Simulation summary

SiO2(101) (α-cristobalite, 4.9 NH2/nm²), band of the rock of CH3 bonded to C (mixed with the C-C stretch of CH3 bonded to C; the 2nd highest in wavenumber of 3 such; 3 modes per cell) at the reacting site after the step N-H* + Hf(NEtMe)4 → N-Hf(NEtMe)3* + HNEtMe, A_cell = 1.6 nm² / PBEsol (remark: not checked against measurements; one of several forms of this termination; the product may have lower forms) / infrared intensity (per cell, field normal to the surface): 1.2 km/mol
bare monoclinic HfO2 (-111) slab, band of the Si-N stretch of N bonded to two C, Hf and Si (mixed with the symmetric Si-C stretch of CH3 bonded to Si; symmetric N-C stretch of CH3 bonded to N; one mode per cell) at the reacting site after the step SiMe2(NMe2)2 → SiMe2(NMe2)* + NMe2*, A_cell = 1.3 nm² / rev-vdW-DF2 (remark: not checked against measurements; the product may have lower forms) / infrared intensity (per cell, field normal to the surface): 1.3 km/mol